DFT results

According to DFT-LDA, ilmenite-type MnNiO₃ has a magnetic moment per atom of 0.20 μB per atom. Measurements on MnNiO3 (R-3) find a saturation moment per atom of 0.152 μB (0 K).

According to HSE06 hybrid DFT, GdTeSe₂O in P4/nmm (under +2.4% shear between [100] and [001]) has a magnetic moment per atom of 1.40 μB per atom.

At the HSE06 hybrid DFT level, Co₂GaBiO₆ in R3 (remark: not the ground state) shows a magnetic moment per atom of 0.40 μB per atom.

According to r²SCAN+rVV10, YCrF₆ in R3̄ (-4.5% equibiaxial strain in (0001), other strain components zero) has a magnetic moment per atom of 0.38 μB per atom.